According to PET-MAD-S 1.6 (machine-learned potential), HfSi3C2Ge2 (space group Cm) has a V/N of 15 Å³ per atom.